First-principles data

Q: What does r²SCAN+rVV10//rev-vdW-DF2 give for CH2N* → CH2* + N* on the Si-terminated NiSi2(111) surface (remark: the same calculation in rev-vdW-DF2 missed its lab check)?
A: The activation barrier from the adsorbed reactant is 1.78 eV.

Q: What does r²SCAN-D4//ωB97X-D3(BJ) give for the splitting of a free RhF3 molecule into neutral RhF2 and F fragments (remark: not checked against measurements)?
A: The bond dissociation energy at 0 K is 3.09 eV.

Q: What does B2GP-PLYP-D3(BJ)//ωB97X-D3(BJ) give for the gas-phase dissociative electron attachment e⁻ + RhH(PF3)2 → Rh(PF3)2⁻ + H (remark: not checked against measurements)?
A: The thermochemical threshold energy at 0 K is -0.12 eV.

Q: What does HSE06 give for O at the As position paired with a Ga vacancy (O(As)–V(Ga)) in zinc-blende gallium arsenide (lowest-energy configuration for each charge state)?
A: The transition level above the valence band top at a hydrostatic volume change of -1.5% (-1/-2) is 0.481 eV, the transition level above the valence band top at a hydrostatic volume change of +1.5% (-1/-2) is 0.504 eV, the transition level above the valence band top at -2% biaxial strain in the (001) plane in the most favourable orientation (-1/-2) is 0.480 eV, the transition level above the valence band top at +2% biaxial strain in the (001) plane in the most favourable orientation (-1/-2) is 0.415 eV, the transition level above the valence band top at -1% strain under uniaxial stress along [110] in the most favourable orientation (-1/-2) is 0.467 eV and the transition level above the valence band top at +1% strain under uniaxial stress along [110] in the most favourable orientation (-1/-2) is 0.475 eV.